DFT results

RbBaP (F-43m) was studied in r2SCAN+rVV10, where its net spin moment equals 0.00 μB per atom. tetragonal KTaN2 (P4/nmm, no. 129) was studied in r2SCAN, where its net spin moment equals 0.00 μB per atom. Within PBEsol, tetragonal BaCaCd (I4mm, no. 107) is found to have a net spin moment of 0.00 μB per atom. Within r2SCAN+rVV10, cubic Ti3Rh (Pm-3n, no. 223) (remark: the magnetic order is undecided) is found to have a net spin moment of 0.10 μB per atom. Within optB86b-vdW, monoclinic Bi2InS4Cl (C2/m, no. 12) is found to have a net spin moment of 0.00 μB per atom. Within r2SCAN, tetragonal BaNb5O8 (P4/m, no. 83) is found to have a net spin moment of 0.00 μB per atom. tetragonal Ca6SnN2Se (P4/mmm, no. 123) was studied in HSE06, where its net spin moment equals 0.00 μB per atom. orthorhombic LaIr3Ga2 (Cmmm, no. 65) was studied in r2SCAN, where its net spin moment equals 0.00 μB per atom. orthorhombic ZrHg3Cd5 (Fmm2, no. 42) was studied in r2SCAN+rVV10, where its net spin moment equals 0.00 μB per atom. rhombohedral Rb3Lu2(AsO4)3 (R-3c, no. 167) was studied in r2SCAN, where its net spin moment equals 0.00 μB per atom. orthorhombic MgZn5O6 (Cmmm, no. 65) was studied in r2SCAN, where its net spin moment equals 0.00 μB per atom. Within r2SCAN+rVV10, orthorhombic KSm2Sb3Se8 (Pnma, no. 62) (remark: 4f moments left out) is found to have a net spin moment of 0.00 μB per atom.